r²SCAN+rVV10 run on hexagonal ordered InSe0.5S0.5 in P-6m2 finished: magnetic moment = 0.0 μB/atom
r2SCAN meta-GGA run on monoclinic Cu2HgSiSe3S in Cm finished: mass density = 5.99 g/cm³, energy above the convex hull of competing phases = 11 meV atom⁻¹, E_coh per atom = 3.32 eV per atom
phonons at Γ and the response to a field (r²SCAN+rVV10) run on rhombohedral Bi2TeS2 in R-3m, temperature: 600, bands: hse06, carriers: electrons, doping: 19 finished: ε_static as supplied to AMSET = 79.2, ħω_po = 23 meV
DFT (PBEsol) run on monoclinic scandium nickel germanide (Sc2NiGe) in P21/m finished: mass density = 5.29 g/cm³, energy above the convex hull of competing phases = 42 meV atom⁻¹, total density of states (TDOS) at E_F = 0.27 per eV per atom
r²SCAN with the gap of HSE06, with independent particles run on Ca3SiO5 in P63mc finished: imaginary refractive index k of the film at 365 nm = 0.00, film refractive index at 365 nm = 1.77
Boltzmann equation in the hybrid HSE06 run on monoclinic titanium vanadium oxide (Ti2VO4) in C2/m, temperature: 300 (remark: without scattering by spins) finished: mean phonon thermal conductivity at 300 K from Boltzmann transport with the HSE06 hybrid functional = 18.17 W/m·K, smallest principal value of the lattice thermal conductivity tensor at 300 K (HSE06) = 12.83 W/m·K, lattice thermal conductivity anisotropy κ_max/κ_min at 300 K (HSE06) = 1.72
HSE06 hybrid DFT run on monoclinic AgCuHgSiS4 in Pc finished: computed E_g = 1.6 eV
r2SCAN meta-GGA run on Nb3Bi in Pm-3n finished: volume per atom = 19 Å³/atom
r2SCAN meta-GGA run on cubic magnesium rhodium antimonide (MgRhSb) in F-43m, (100) surface finished: E_vac − E_F = 4.0 eV
r²SCAN+U run on MnIn2F6 in P-1 finished: thermal-conductivity-weighted median phonon mean free path Λ_50 at 300 K (Boltzmann transport, r2SCAN with Hubbard U) = 7.6 nm, four-phonon contribution to the total scattering rate of heat-carrying phonons at 300 K (BTE, r2SCAN+U) = 12.0 %
HSE06+D3 run on rhombohedral AuSiP in R3m (remark: with a line 85% as strong at 506 cm⁻¹) finished: ω of the strongest Raman mode in HSE06 = 585 cm⁻¹
r²SCAN+rVV10 run on Ga4TeSe3 in P63mc finished: E_form = -0.6 eV per atom
r2SCAN meta-GGA run on orthorhombic TmHg5 intermetallic in Cmmm finished: mass density = 13.93 g/cm³, energy above the convex hull of competing phases = 19 meV atom⁻¹, total density of states (TDOS) at E_F = 0.39 per eV per atom
r²SCAN+rVV10, from the optical spectrum run on mu-Nb6Co7 in R-3m finished: plasma frequency of the conduction electrons = 2.12 eV
Meep, on r²SCAN run on tetragonal Sc2SiS in I41/amd finished: wire-grid polarisation extinction ratio for 193 nm light = 23.8 dB, wire-grid polarizer transmittance at 193 nm = 28 %
HSE06+D3 run on monoclinic barium bismuth oxide (BaBi2O4) in C2/m finished: κ_L,avg (300 K, isotopically pure, BTE, HSE06) = 2.74 W/m·K
HSE06 hybrid DFT run on monoclinic PbSiTe2 in Pm (remark: without spin-orbit coupling) finished: computed E_g = 0.5 eV
rev-vdW-DF2 run on orthorhombic sodium gold arsenide (Na2AuAs) in Cmcm finished: E_form = -0.5 eV per atom
r²SCAN+rVV10 run on hexagonal ordered AlTe0.75S0.25 in P63mc finished: E_form = -0.5 eV per atom
r²SCAN+rVV10 run on Zr8C4N3 in C2/m finished: volume per atom = 13 Å³/atom
G0W0 from r²SCAN, with spin-orbit coupling where it matters, at 300 K run on orthorhombic cesium hafnium oxide (Cs2HfO3) in Cmcm finished: p-type DOS effective mass m_d* at the G₀W₀ level = 4.78 m₀
r2SCAN meta-GGA run on cubic strontium copper ruthenium oxide (SrCu3Ru4O12) in Im-3 finished: spectral width of the hyperbolic region = 0.00 eV, C* value in CIELAB colour space = 4, L* value = 58, CIELAB red–green component = 2, CIE 1976 colour parameter b* = 3, lowest of the three principal plasma energies = 2.28 eV
HSE06 hybrid DFT run on tetragonal cesium terbium selenide (CsTbSe4) in P4/nbm (remark: 4f levels left out) finished: computed smallest direct gap = 1.96 eV
r2SCAN meta-GGA run on chalcopyrite CuInS2 in I-42d, temperature: 300 finished: lattice thermal conductivity along [001] at 300 K obtained by solving the BTE with r2SCAN force constants = 9.58 W/m·K; vs measured: thermal conductivity = 0.037 W/(cm K), or 3.7 W/(m K) (chalcopyrite)